First-principles data

Formula	Case	Method	Remark	Result
a-InGaZnO$_{4}$ model prepared by cooling at 270 K/ps	O atom (neighbours Zn at 1.84 Å (which has 3 O), In at 2.09 Å (6 O), In at 2.11 Å (6 O); 3.0 Å from the defect) at an O vacancy (charge 0; the missing O was bonded to 1 In, 1 Ga and 2 Zn; nearest metals Ga at 1.7 Å, In at 1.8 Å, Zn at 2.5 Å, Zn at 2.6 Å and Ga at 3.4 Å), 1 eV broadening, energy scale calibrated to ZnO's measured peak	r²SCAN with a full core hole	such values missed their lab check; a learned potential made the glass	O K-edge absorption onset at a cross section of 0.25 Mb 531.48 eV; centroid energy of the O K-edge absorption spectrum between 528 and 548 eV 538.38 eV; photon energy of the 1st of 3 absorption maxima at the oxygen K edge 533.3 eV; energy position of oxygen K-edge XANES peak 2 of 3 536.6 eV; E$_{peak}$ (O K-edge absorption, peak 3 of 3) 540.7 eV
In-Ga-Zn oxide (amorphous, 10:1:1 metal atomic ratio)	O atom (of a hydroxyl; neighbours In at 2.13 Å (which has 6 O), In at 2.25 Å (6 O), In at 2.34 Å (6 O); H at 1.008 Å; 1.01 Å from the defect) at interstitial H (charge +1; as a hydroxyl; nearest metals Zn at 2.2 Å, In at 2.6 Å, In at 2.7 Å, In at 2.8 Å and In at 2.9 Å), 1 eV broadening, energy scale calibrated to ZnO's measured peak	r²SCAN with half a core hole	such values missed their lab check; a learned potential made the glass	O K-edge absorption onset at a cross section of 0.25 Mb 533.12 eV; centroid energy of the O K-edge absorption spectrum between 528 and 548 eV 540.12 eV; photon energy of the 1st of 2 absorption maxima at the oxygen K edge 534.8 eV; energy position of oxygen K-edge XANES peak 2 of 2 541.7 eV
In-Ga-Zn oxide (amorphous, 1:1:2 metal atomic ratio)	O atom (neighbours Ga at 1.82 Å (which has 4 O), Zn at 1.94 Å (4 O), In at 2.10 Å (5 O)), defect-free, quenched sample 2, 1 eV broadening, energy scale calibrated to ZnO's measured peak	r²SCAN with half a core hole	such values missed their lab check; a learned potential made the glass	O K-edge absorption onset at a cross section of 0.25 Mb 531.95 eV; centroid energy of the O K-edge absorption spectrum between 528 and 548 eV 538.81 eV; photon energy of the 1st of 2 absorption maxima at the oxygen K edge 536.5 eV; energy position of oxygen K-edge XANES peak 2 of 2 539.9 eV
amorphous In-Ga-Zn oxide (In:Ga:Zn = 5:1:6)	O atom (neighbours Zn at 1.91 Å (which has 4 O), Zn at 1.91 Å (4 O), In at 2.04 Å (5 O)), defect-free, quenched sample 3, 1 eV broadening, energy scale calibrated to ZnO's measured peak	r²SCAN with a full core hole	such values missed their lab check; a learned potential made the glass	O K-edge absorption onset at a cross section of 0.25 Mb 531.57 eV; centroid energy of the O K-edge absorption spectrum between 528 and 548 eV 538.46 eV; photon energy of the 1st of 2 absorption maxima at the oxygen K edge 533.9 eV; energy position of oxygen K-edge XANES peak 2 of 2 544.5 eV
amorphous In-Ga oxide (In:Ga = 3:1)	O atom (neighbours In at 2.12 Å (which has 5 O), In at 2.13 Å (5 O), In at 2.21 Å (5 O), In at 2.44 Å (6 O); 1.59 Å from the defect) at an O vacancy (charge +2; the missing O was bonded to 3 In; nearest metals In at 2.3 Å, In at 2.4 Å, In at 2.5 Å, In at 2.8 Å and Ga at 3.7 Å), 1 eV broadening, energy scale calibrated to ZnO's measured peak	r²SCAN with half a core hole	such values missed their lab check; a learned potential made the glass	O K-edge absorption onset at a cross section of 0.25 Mb 531.44 eV; centroid energy of the O K-edge absorption spectrum between 528 and 548 eV 538.40 eV; photon energy of the 1st of 4 absorption maxima at the oxygen K edge 533.8 eV; energy position of oxygen K-edge XANES peak 2 of 4 539.4 eV; E$_{peak}$ (O K-edge absorption, peak 3 of 4) 542.0 eV; X-ray absorption peak energy E$_{p}$ (O K edge, 4th of 4 peaks) 546.6 eV
amorphous In-Ga-Zn oxide (In:Ga:Zn = 3:1:2)	O atom (neighbours Zn at 1.96 Å (which has 5 O), In at 2.05 Å (5 O), In at 2.07 Å (5 O)), defect-free, quenched sample 4, 1 eV broadening, energy scale calibrated to ZnO's measured peak	r²SCAN with a full core hole	such values missed their lab check; a learned potential made the glass	O K-edge absorption onset at a cross section of 0.25 Mb 531.02 eV; centroid energy of the O K-edge absorption spectrum between 528 and 548 eV 538.52 eV; photon energy of the 1st of 3 absorption maxima at the oxygen K edge 532.2 eV; energy position of oxygen K-edge XANES peak 2 of 3 534.7 eV; E$_{peak}$ (O K-edge absorption, peak 3 of 3) 539.8 eV
In-Ga-Zn oxide (amorphous, 1:3:2 metal atomic ratio)	O atom (of a hydroxyl; neighbours Ga at 1.84 Å (which has 4 O), In at 2.17 Å (6 O); H at 0.997 Å; 1.0 Å from the defect) at interstitial H (charge +1; as a hydroxyl; nearest metals Zn at 2.4 Å, Ga at 2.4 Å, In at 2.7 Å, Zn at 3.1 Å and In at 3.1 Å), 1 eV broadening, energy scale calibrated to ZnO's measured peak	r²SCAN with a full core hole	such values missed their lab check; a learned potential made the glass	O K-edge absorption onset at a cross section of 0.25 Mb 533.09 eV; centroid energy of the O K-edge absorption spectrum between 528 and 548 eV 539.83 eV; photon energy of the 1st of 3 absorption maxima at the oxygen K edge 535.5 eV; energy position of oxygen K-edge XANES peak 2 of 3 539.8 eV; E$_{peak}$ (O K-edge absorption, peak 3 of 3) 544.6 eV
In-Ga-Zn oxide (amorphous, 2:1:2 metal atomic ratio)	O atom (neighbours Zn at 1.91 Å (which has 4 O), Zn at 2.08 Å (4 O), In at 2.09 Å (5 O), In at 2.22 Å (5 O)), defect-free, quenched sample 3, 1 eV broadening, energy scale calibrated to ZnO's measured peak	LAK with a full core hole on r²SCAN geometries	such values missed their lab check; a learned potential made the glass	O K-edge absorption onset at a cross section of 0.25 Mb 531.75 eV; centroid energy of the O K-edge absorption spectrum between 528 and 548 eV 538.71 eV; photon energy of the 1st of 3 absorption maxima at the oxygen K edge 534.2 eV; energy position of oxygen K-edge XANES peak 2 of 3 537.5 eV; E$_{peak}$ (O K-edge absorption, peak 3 of 3) 542.6 eV
In-Ga-Zn oxide (amorphous, 5:1:3 metal atomic ratio)	O atom (of a hydroxyl; neighbours In at 2.18 Å (which has 6 O), In at 2.20 Å (5 O), Zn at 2.33 Å (5 O); H at 0.983 Å; 0.98 Å from the defect) at interstitial H (charge +1; as a hydroxyl; nearest metals In at 2.5 Å, In at 2.7 Å, Zn at 2.8 Å, In at 2.9 Å and In at 3.0 Å), 1 eV broadening, energy scale calibrated to ZnO's measured peak	r²SCAN with half a core hole	such values missed their lab check; a learned potential made the glass	O K-edge absorption onset at a cross section of 0.25 Mb 533.18 eV; centroid energy of the O K-edge absorption spectrum between 528 and 548 eV 539.75 eV; photon energy of the 1st of 2 absorption maxima at the oxygen K edge 535.0 eV; energy position of oxygen K-edge XANES peak 2 of 2 540.3 eV
amorphous oxide of In and Zn in the atomic ratio 1:1	O atom (neighbours Zn at 1.96 Å (which has 4 O), Zn at 2.02 Å (4 O), In at 2.26 Å (5 O), In at 2.27 Å (6 O); 2.52 Å from the defect) at an O vacancy (charge +2; the missing O was bonded to 2 In and 1 Zn; nearest metals In at 2.1 Å, Zn at 2.2 Å, In at 2.3 Å, Zn at 2.9 Å and In at 2.9 Å), 1 eV broadening, energy scale calibrated to ZnO's measured peak	r²SCAN with a full core hole	such values missed their lab check; a learned potential made the glass	O K-edge absorption onset at a cross section of 0.25 Mb 531.51 eV; centroid energy of the O K-edge absorption spectrum between 528 and 548 eV 538.10 eV; photon energy of the 1st of 3 absorption maxima at the oxygen K edge 534.2 eV; energy position of oxygen K-edge XANES peak 2 of 3 537.3 eV; E$_{peak}$ (O K-edge absorption, peak 3 of 3) 545.2 eV
In-Ga-Zn oxide (amorphous, 1:1:4 metal atomic ratio)	O atom (neighbours Zn at 1.95 Å (which has 4 O), In at 2.04 Å (5 O), In at 2.10 Å (6 O)), defect-free, quenched sample 2, 1 eV broadening, energy scale calibrated to ZnO's measured peak	r²SCAN with half a core hole	such values missed their lab check; a learned potential made the glass	O K-edge absorption onset at a cross section of 0.25 Mb 530.86 eV; centroid energy of the O K-edge absorption spectrum between 528 and 548 eV 538.78 eV; photon energy of the 1st of 4 absorption maxima at the oxygen K edge 532.8 eV; energy position of oxygen K-edge XANES peak 2 of 4 534.3 eV; E$_{peak}$ (O K-edge absorption, peak 3 of 4) 537.6 eV; X-ray absorption peak energy E$_{p}$ (O K edge, 4th of 4 peaks) 541.5 eV
Ga$_{2}$O$_{3}$ in the amorphous state	O atom (neighbours Ga at 1.88 Å (which has 5 O), Ga at 1.92 Å (4 O), Ga at 1.99 Å (6 O)), defect-free, quenched sample 4, 1 eV broadening, energy scale calibrated to ZnO's measured peak	r²SCAN with a full core hole	such values missed their lab check; a learned potential made the glass	O K-edge absorption onset at a cross section of 0.25 Mb 532.55 eV; centroid energy of the O K-edge absorption spectrum between 528 and 548 eV 539.09 eV; photon energy of the 1st of 3 absorption maxima at the oxygen K edge 535.1 eV; energy position of oxygen K-edge XANES peak 2 of 3 538.3 eV; E$_{peak}$ (O K-edge absorption, peak 3 of 3) 547.0 eV
amorphous oxide of In and Zn in the atomic ratio 1:3	O atom (neighbours Zn at 1.87 Å (which has 3 O), Zn at 2.06 Å (5 O), In at 2.09 Å (5 O), Zn at 2.13 Å (5 O); 2.45 Å from the defect) at an O vacancy (charge +2; the missing O was bonded to 1 In and 3 Zn; nearest metals Zn at 2.0 Å, Zn at 2.3 Å, In at 2.6 Å, Zn at 2.7 Å and Zn at 3.3 Å), 1 eV broadening, energy scale calibrated to ZnO's measured peak	r²SCAN with half a core hole	such values missed their lab check; a learned potential made the glass	O K-edge absorption onset at a cross section of 0.25 Mb 531.40 eV; centroid energy of the O K-edge absorption spectrum between 528 and 548 eV 538.90 eV; photon energy of the 1st of 3 absorption maxima at the oxygen K edge 533.8 eV; energy position of oxygen K-edge XANES peak 2 of 3 541.5 eV; E$_{peak}$ (O K-edge absorption, peak 3 of 3) 545.8 eV
In-Ga-Zn oxide (amorphous, 3:1:1 metal atomic ratio)	O atom (neighbours In at 2.10 Å (which has 6 O), In at 2.12 Å (5 O), In at 2.14 Å (6 O)), defect-free, quenched sample 3, 1 eV broadening, energy scale calibrated to ZnO's measured peak	r²SCAN with a full core hole	such values missed their lab check; a learned potential made the glass	O K-edge absorption onset at a cross section of 0.25 Mb 531.23 eV; centroid energy of the O K-edge absorption spectrum between 528 and 548 eV 538.21 eV; photon energy of the 1st of 3 absorption maxima at the oxygen K edge 533.2 eV; energy position of oxygen K-edge XANES peak 2 of 3 535.6 eV; E$_{peak}$ (O K-edge absorption, peak 3 of 3) 538.8 eV
In-Ga-Zn oxide (amorphous, 4:1:1 metal atomic ratio)	O atom (neighbours In at 2.02 Å (which has 5 O), In at 2.06 Å (6 O), In at 2.20 Å (6 O)), defect-free, quenched sample 1, 1 eV broadening, energy scale calibrated to ZnO's measured peak	r²SCAN with half a core hole	such values missed their lab check; a learned potential made the glass	O K-edge absorption onset at a cross section of 0.25 Mb 530.85 eV; centroid energy of the O K-edge absorption spectrum between 528 and 548 eV 538.46 eV; photon energy of the 1st of 2 absorption maxima at the oxygen K edge 533.0 eV; energy position of oxygen K-edge XANES peak 2 of 2 540.1 eV
amorphous oxide of In and Ga in the atomic ratio 1:1	random O atom, defect-free	LAK with a full core hole on r²SCAN geometries	such values missed their lab check; a learned potential made the glass	mean O K-edge NEXAFS onset of the 3 sites having 3 In as bonded neighbours (threshold of 0.25 Mb, spectra broadened by 1 eV and calibrated to the experimental peak of ZnO) 531.17 eV; ⟨E$_{onset}$⟩ of O K-edge XAS over the 5 sites bound to 3 In and 1 Ga (σ = 0.25 Mb, 1 eV smearing, energy scale set by the measured ZnO peak) 532.06 eV; ⟨E$_{onset}$⟩ of O K-edge XAS over the 8 sites bound to 1 In and 2 Ga (σ = 0.25 Mb, 1 eV smearing, energy scale set by the measured ZnO peak) 532.31 eV; centre of gravity of the oxygen K-edge absorption spectrum over 528–548 eV, with 1 eV broadening and calibration to the measured peak of ZnO, averaged across 32 sites 538.51 eV; O K-edge absorption centroid (528–548 eV, 1 eV broadening, calibrated to the measured ZnO peak, minimum over 32 sites) 537.81 eV; centroid energy E$_{c}$ of the O K-edge X-ray absorption spectrum (integration window 528–548 eV, 1 eV broadening, measured ZnO peak as energy calibrant, largest value for 32 sites) 538.93 eV